At the DFT (PBE) level, the (110) surface of zinc-blende SiGe (F-43m) (15.9 Å film, hydrogen-capped) shows a distance between the film's outermost nuclei other than H of 13.82 Å and a shortest distance between two atoms other than H of 2.410 Å.